DFT results

formula & symmetry & system & method & remark & separation of the titanium–nitrogen neighbours most extended by the load at 17.5% applied tensile strain [Å] & separation of the titanium–nitrogen neighbours most extended by the load at 20% applied tensile strain [Å] & separation of the titanium–nitrogen neighbours most extended by the load at 22.5% applied tensile strain [Å] & separation of the titanium–nitrogen neighbours most extended by the load at 25% applied tensile strain [Å] & separation of the titanium–nitrogen neighbours most extended by the load at 27.5% applied tensile strain [Å] & separation of the titanium–nitrogen neighbours most extended by the load at 30% applied tensile strain [Å] \\
\hline
TiN (titanium nitride) & Fm-3m & tensile loading in the [111] direction, uniaxial stress state & DFT-r2SCAN & past the first instability in r2SCAN & 2.207 & 2.224 & 2.242 & 2.261 & 2.280 & 2.300 \\